Boltzmann equation in r2SCAN predicts that Sc3AuO [Imma, No. 74] (temperature: 300) has a mean phonon Γ/ω at room temperature (r2SCAN BTE) of 1.46 % and an off-diagonal fraction κ_OD/κ_L at room temperature (BTE, r2SCAN) of 4.23 %.